We ran PBEsol ΔSCF on HSE06 geometries on an O atom (bonded to 1 Al at 1.86 Å and 2 Zr at 2.05 to 2.13 Å; 2.9 Å from the defect's centre; 1.6 Å into the amorphous ZrO2 from the interface) at an O vacancy (charge +1; spin moment 1 μB; 3.1 Å into the amorphous ZrO2 from the interface) in a stack of a-ZrO2/a-Al2O3 stack (remark: atoms' shifts narrowly missed their lab check; one small model of the interface; the mean of any spin-split line; includes a wider rearrangement of the stack) and found that its core-level O 1s binding-energy shift (relative to the same atom without the defect) is 0.52 eV.
When Al(N(CH3)2)3 adsorbed on Al-terminated γ-TiAl(110) is calculated with RPBE//rev-vdW-DF2 (remark: the same calculation in rev-vdW-DF2 missed its lab check on binding energies), the harmonic free energy of adsorption at 10 Pa (200 °C) is 0.53 eV, the harmonic free energy of adsorption at 10 Pa (300 °C) is 0.85 eV and the harmonic free energy of adsorption at 10 Pa (400 °C) is 1.17 eV.
When B substituting for F in trigonal YOF is calculated with r²SCAN, the Bader charge of the B atom (defect charge -4) is -2.13 e.
We ran ωB97X-D3(BJ) on gaseous Nb(SiH3)2Cp(CO)3 and found that its dipole moment is 4.05 D.
We ran HSE06 ΔSCF on r2SCAN geometries on F substituting for O in ordered Hf0.5Zr0.5O2 in Pc (polar orthorhombic phase, Hf and Zr in alternate (001) planes, charge +1, on the O site with 2 Hf at 2.04 to 2.13 Å and 1 Zr at 2.17 Å, atom: Hf with 6 O at 2.09 to 2.21 Å and 1 F at 2.14 Å, 2.1 Å from the defect) (remark: such values missed their lab check, which had only other elements; the frozen core may make Hf's shifts 10 to 20% too large) and found that its core-level Hf 4f binding-energy shift (relative to the perfect crystal) is 0.45 eV.
When the Mg_Si defect 0.3 Å beneath the Ni/Si-terminated (111) surface of NiSi (cell edges b₀ < a₀ < c₀) is calculated with RPBE on rescaled rev-vdW-DF2 geometries (remark: the same calculation in rev-vdW-DF2 missed its lab check on pure metals), the substitution energy (Mg taken from solid Mg, Si returned to solid Si) is -0.08 eV and the segregation energy (from the like site 4.9 Å deep, negative if this site is favored) is -0.68 eV.
When a Cl atom (bonded to 3 W of the surface) of adsorbed atomic Cl on bare W(110) (coverage 0.88 per nm²) is calculated with RPBE ΔSCF on r2SCAN+rVV10 geometries (remark: not checked against measurements), the core-level Cl 2p3/2 binding-energy shift (relative to Cl bonded to H in gaseous HCl, after adding the adsorbate-free surface's work function) is -3.07 eV.
When the reaction [C2H3O2]* + MoCl5 → Cl* + [C2H3O2]MoCl4* at a full inhibitor layer of acetic acid (bound by AcOH + OH* → C2H3O2* + H2O; 5.6 per nm²), less one molecule per cell, on Cu2O(100) with 5.6 bridging OH per 100 Å² (model for the native oxide on copper) (lateral cell area: 1.43 nm²) is calculated with HSE06-D3(BJ)//r2SCAN+rVV10 (remark: not checked against measurements; in the adsorbed product the ligand only bridges to the surface), the reaction energy (from the separated reactants to the adsorbed products) is -1.83 eV.
When Al on Re's site in Al6Re in Cmcm is calculated with r²SCAN, the relaxation volume (112-site supercell) is 3.0 Å³.
We ran ωB97X-D3(BJ) on gaseous In(SiH3) (name: (silyl)indium) and found that its Hirshfeld charge on the In atom is 0.24 e and its Hirshfeld charge on the silyl ligand is -0.24 e.
When (100) cleavage of PbTe in Fm-3m (cleaved between atomic layers 3.27 Å apart, each surface terminated by both Pb and Te) is calculated with r²SCAN (remark: on a k-mesh that may miss the band edges), the computed band gap (at a rigid opening of 0.15 Å) is 1.38 eV, the computed band gap (at a rigid opening of 0.3 Å) is 1.37 eV, the computed band gap (at a rigid opening of 0.45 Å) is 1.35 eV, the computed band gap (at a rigid opening of 0.6 Å) is 1.32 eV, the computed band gap (at a rigid opening of 0.8 Å) is 1.28 eV and the computed band gap (at a rigid opening of 1.05 Å) is 1.24 eV.
When the ligand transfer O* + CCl4 → O-CCl3* + Cl*, which hands Cl to a top Al atom (originally bonded to 3 O) on bare a-Al2O3 slab (lateral cell area of 1.11 nm²) is calculated with transition-state theory on r2SCAN+rVV10 (remark: not checked against measurements; one patch of a glass that a learned potential made), the log10 of the rate of crossing the barrier in s⁻¹ (from the gas at 1 Torr, per free site, 150 °C) is 2.9, the log10 of the rate of crossing the barrier in s⁻¹ (from the gas at 1 Torr, per free site, 250 °C) is 2.7, the log10 of the rate of crossing the barrier in s⁻¹ (from the gas at 1 Torr, per free site, 350 °C) is 2.6, the log10 of the rate constant of crossing the barrier in s⁻¹ (from the adsorbed state, 150 °C) is 6.8, the log10 of the rate constant of crossing the barrier in s⁻¹ (from the adsorbed state, 250 °C) is 7.9 and the log10 of the rate constant of crossing the barrier in s⁻¹ (from the adsorbed state, 350 °C) is 8.7.
We ran r2SCAN+rVV10 on the etch step *OH + *OH → *O + H2O(g) (H2O forming from OH and a neighbouring OH; once the site has reacted with 2 HBr) on bare monoclinic ZrO2(-111) (1.33 nm² cell) (remark: the saddle covers only a later part of the step) and found that its Bader charge of the reacting H atom at the transition state is 0.62 e.
When a vacancy on the Zn sublattice adjacent to Sn substituting for Zn in ZnO (charge 0, atom: O with 3 Zn at 1.88 to 1.89 Å, 2.1 Å from the defect) is calculated with r2SCAN ΔSCF (remark: such values missed their lab check), the core-level O 1s binding-energy shift (relative to the perfect crystal) is -1.22 eV, the initial-state part of the O 1s shift (relative to the perfect crystal) is -1.24 eV and the final-state (screening) part of the O 1s shift (relative to the perfect crystal) is 0.02 eV.
We ran LAK on r2SCAN geometries on a Zn atom (bonded to 4 O; 3.58 Å from the defect) at an O vacancy (charge 0; the missing O was bonded to 1 In and 3 Zn; nearest metals Zn at 1.5 Å, Zn at 1.7 Å, In at 1.9 Å, Zn at 2.5 Å and Zn at 3.6 Å) in amorphous oxide with a metal composition of In:Ga:Zn = 1:1:4 (remark: such values missed their lab check; a learned potential made the glass) and found that its quadrupole coupling C_Q of ⁶⁷Zn is -19.8 MHz.
When the exit-channel complex of the gas-phase TiF4 + SiH2Cl2 → Ti(SiHCl2)F3 + HF silylation (total electron spin 0) is calculated with ωB97X-D3(BJ), the H-F distance (bond that the reaction forms) is 0.96 Å and the H-F Mayer bond order (bond that the reaction forms) is 0.83.
We ran ωB97M(2)//PBE0-D3(BJ) on the gas-phase reaction InBr3(NCMe) → InBr3 + MeCN (NCMe: acetonitrile) (remark: this method missed its lab check) and found that its bond dissociation enthalpy at 298 K is 81.7 kJ/mol.
When a vacancy of O at the 180° domain wall on (11-20) in R3c LiNbO3 (Y wall, defect charge +2, fractional position (0.875, 0.25, 0.625) in the non-polar parent's rhombohedral cell, areal density one defect per 82 Å²) is calculated with LDA on r2SCAN+rVV10 geometries (remark: not checked against measurements; uncorrected for its images' field, which can attract the wall), the binding energy to the wall (positive if they attract) is 0.097 eV and the size of its energy difference between the two domains is 0.005 eV.
We ran r2SCAN+rVV10 on rescaled rev-vdW-DF2 geometries on N diffusion toward the bulk at the Ir(100) surface (N at 1.7 at./nm², from its strongest binding site on the surface to its strongest within 2.15 Å below it) (remark: the real surface reconstructs, unlike this one) and found that its overall barrier (without zero-point energy) is 2.56 eV.
We ran r²SCAN on a vacancy of Ga next to interstitial H in wurtzite GaN in P63mc (net spin 1 μB at charge +1 and 2 μB at charge 0) (remark: the spin is unsure; may be a broken-symmetry spin state; such values missed their lab check) and found that its relaxation energy (charge +1, from the geometry of charge 0) is 0.32 eV, its Huang Rhys factor (charge +1, from the geometry of charge 0) is 7.4, its effective phonon energy (charge +1, along the +1/0 configuration coordinate) is 30 meV, its relaxation energy (charge 0, from the geometry of charge +1) is 0.33 eV, its Huang Rhys factor (charge 0, from the geometry of charge +1) is 7.9 and its effective phonon energy (charge 0, along the +1/0 configuration coordinate) is 30 meV.
We ran HSE06 ΔSCF on r2SCAN geometries on an O atom (neighbours In at 2.07 Å (which has 5 O), In at 2.09 Å (6 O), In at 2.12 Å (6 O)) in amorphous In-Ga-Zn oxide (In:Ga:Zn = 2:2:1) (defect-free, quenched sample 2) (remark: not checked against measurements; a learned potential made the glass) and found that its core-level O 1s binding-energy shift (relative to its element's mean in the defect-free film) is -0.81 eV.
We ran r2SCAN + Boltzmann transport with a constant mean free path on YNi4B in P6/mmm (relaxed using the r2SCAN functional) (remark: not checked against measurements) and found that its transverse orbital magnetoresistance Δρ/ρ (averaged over three axes, with field times mean free path at 100 T nm) is 2.9 %, its transverse orbital magnetoresistance Δρ/ρ (averaged over three axes, with field times mean free path at 1000 T nm) is 56 %, its longitudinal orbital magnetoresistance Δρ/ρ (averaged over three axes, with field times mean free path at 100 T nm) is 1.6 % and its longitudinal orbital magnetoresistance Δρ/ρ (averaged over three axes, with field times mean free path at 1000 T nm) is 27 %.
We ran PBEsol ΔSCF on r2SCAN+rVV10 geometries on an O atom (in CH3O; bonded to C, and to Al of the surface) of reacted MeOH (split into CH3O (on Al) and H (on N)) on clean (10-10)-oriented AlN surface (adsorbed at a surface density of 1.08 × 10¹⁴ per cm²) (remark: its lab check passed, but had no case like this; other products may be lower) and found that its core-level O 1s binding energy (from the vacuum level of the adsorbate-free surface, calibrated to one measured line) is 535.58 eV.
When boron trapped by the aluminum vacancy in CoAl in Pm-3m (B coordinated by 8 Co and 6 Al) is calculated with r2SCAN+rVV10 on rescaled r2SCAN geometries (remark: not checked against measurements; run without spin, though r2SCAN would give the crystal moments), the binding energy of interstitial B to the vacancy (positive if they attract, without zero-point energy) is 4.59 eV and the binding energy of interstitial B to the vacancy (positive if they attract, with zero-point energy from r2SCAN) is 4.69 eV.
When O2/diamond(100)-(2×1) with one H on every dimer atom (coverage 0.99 × 10¹⁴ cm⁻², molecular state) is calculated with r2SCAN+rVV10, the deformation energy of the surface is 0.00 eV, the deformation energy of the adsorbate is 0.00 eV, the interaction energy of the deformed adsorbate and surface is -0.11 eV, the nonlocal dispersion term of the adsorption energy is -0.08 eV, the zero-point energy change on adsorption is 0.01 eV and the highest harmonic wavenumber of the adsorbate is 1611 cm-1.
When C on O's site in a stack of amorphous Al2O3 between W(110) electrodes with 6.2 more O per nm² (1.2 Å from the outermost atomic plane of the electrode at interface 1, coordinated by 1 Al and 3 W, 8.8×10¹³ cm⁻²) is calculated with GGA-PBEsol (remark: one site in one model; not checked against measurements), the formation energy at the electrode's Fermi level (against graphite and O2 molecules) is 4.19 eV.
When an O vacancy near the interface of a HfO2 and SiO2 bilayer on Si(001), HfO2 outermost (2.6 Å into the amorphous SiO2 from interface 1, the upper (001) face of Si against SiO2, total charge 0, reaction: among the atoms of Si-Si + HF, a step that breaks F-H and forms Hf-O, O-Hf, Si-H and Si-F) is calculated with HISS + transition-state theory with a kT/h prefactor (remark: one path at one site in one model; a more direct path may be much lower; not checked against measurements), the log10 of the zero-point-corrected reverse rate per second (at 125 °C) is -47.7 and the log10 of the zero-point-corrected reverse rate per second (at 400 °C) is -22.7.
We ran r²SCAN on an O atom (bonded to 1 In and 2 Ga at 1.92 to 2.08 Å) in amorphous indium-gallium oxide (1:5 In:Ga) (non-defective cell, melt-quench realization 2) (remark: such values missed their lab check; a learned potential made the glass) and found that its quadrupole coupling C_Q of ¹⁷O is 6.02 MHz and its field-gradient asymmetry η is 0.40.
When a C atom (bonded to 4 Si at 1.83 to 1.91 Å; 2.7 Å from the defect's centre; 1.4 Å into the 4H-SiC from the interface at the Si face (0001) of 4H-SiC) at a C dangling bond (backed by three Si, a C adatom on the hollow site) (charge -1; 0.4 Å into the amorphous SiO2 from the interface at the Si face (0001) of 4H-SiC) in a stack of SiO2/4H-SiC stack with (0001) and (000-1) interfaces (model 4) is calculated with r2SCAN ΔSCF on HSE06 geometries (remark: atoms' shifts narrowly missed their lab check; one small model of the interface), the core-level C 1s binding-energy shift (relative to the same atom without the defect) is -0.71 eV.
We ran r2SCAN molecular dynamics on one impact of a neutral 14.3 eV Xe atom on clean (111)-oriented platinum surface (incidence angle 45° from the surface normal, impact parameters 0.97 and 1.34 Å to two top-layer Pt atoms, slab at 0 K, depth measured from the topmost host atom, positive inward) (remark: one trajectory, not a mean) and found that its gain in potential energy (at 90.3 fs) is 5.91 eV, its gain in potential energy (at 94.3 fs) is 6.41 eV, its gain in potential energy (at 133.7 fs) is 3.98 eV, its gain in potential energy (at 174.4 fs) is 3.91 eV, its gain in potential energy (at 234.7 fs) is 4.35 eV and its gain in potential energy (at 275.2 fs) is 3.85 eV.
We ran DD-r2SCAN + one-dimensional multiphonon theory with HSE06 coupling on Se substituting for N in beta-Si3N4 (N sublattice position coordinated by 3 Si atoms, mean separation 1.73 Å, total spin magnetization 0 μB (charge state +1), 1 μB (charge state 0), metastable state of the +1 defect) (remark: one charge is never the lowest (negative U); one vibration describes it poorly; such values missed their lab check badly, and real capture can be far faster) and found that its direct multiphonon capture cross-section at 300 K (hole capture at charge 0) is 3.7e-22 cm².
When Os substituting for Ga in InGaZnO4 in P2/m (Ga and Zn ordered in rows, charge +3, spin 1, about Cs symmetry, nucleus: O with 1 Ga at 1.93 Å, 1 Os at 2.06 Å and 2 Zn at 2.10 Å, 2.06 Å from the atom with the most spin) is calculated with HSE (remark: the sign means little, as η is near 1), the quadrupole coupling eQVzz/h of ¹⁷O is 2.59 MHz and the field-gradient asymmetry η is 1.